formula, case, theory, remark, result
single F dopant replacing a host atom 1.4 Å under the Mo(100) surface, F relaxes off the site, RPBE on rescaled rev-vdW-DF2 geometries, "the same calculation in rev-vdW-DF2 missed its lab check on pure metals; metastable, as a structure with a displaced host atom lies over 1 eV lower", "substitution energy (F taken from gaseous HF minus ½ H2, Mo returned to solid Mo) 3.83 eV; segregation energy (from the like site 4.6 Å deep, negative if this site is favored) -0.59 eV"
single Pt dopant replacing a host atom 4.0 Å under the Rh(110) surface, -, r2SCAN+rVV10 on rescaled rev-vdW-DF2 geometries, the same calculation in rev-vdW-DF2 missed its lab check on pure metals, "substitution energy (Pt taken from solid Pt, Rh returned to solid Rh) -0.05 eV; segregation energy (from the like site 5.2 Å deep, negative if this site is favored) 0.00 eV"